With PET-OMat-S (machine-learned potential), we obtain for LaMnCoP₂ [I-4m2] an elastic constant C44 of 64.84 GPa, a polycrystalline Poisson's ratio ν (Hill average) of 0.270, a longitudinal acoustic velocity (polycrystalline average) of 5.481 km/s, a polycrystalline transverse sound velocity of 3.077 km/s and a θ_D from the mean sound velocity of 404.2 K.
With PET-OMAD-S (machine-learned potential), we obtain for SnGe4Pb [P3m1] an elastic constant C44 of 19.62 GPa, a polycrystalline Poisson's ratio ν (Hill average) of 0.300, a longitudinal acoustic velocity (polycrystalline average) of 3.550 km/s, a polycrystalline transverse sound velocity of 1.897 km/s and a θ_D from the mean sound velocity of 208.7 K.